Calculated properties

1. Si(100)-(2×1):Cl surface (one Cl per dimer atom) after substitution of F for Cl at 5.1 sites/nm², recoil ejection of F from the surface, T = 0 K, cell area A = 1.18 nm², outward recoil ⊥ surface, F bound to 1 surface Si, height −0.42 Å relative to the topmost atom: r2SCAN molecular dynamics (remark: this method missed its lab check on differences between elements' cohesive energies; from the kinematics of one elastic head-on hit from behind, so not a sputtering threshold) lowest helium ion kinetic energy that can impart the threshold recoil 11.7 eV, lowest neon ion kinetic energy that can impart the threshold recoil 6.75 eV, lowest argon ion kinetic energy that can impart the threshold recoil 7.72 eV, lowest krypton ion kinetic energy that can impart the threshold recoil 11.2 eV, lowest xenon ion kinetic energy that can impart the threshold recoil 15.3 eV, electron beam energy at the knock-on threshold 55.4 keV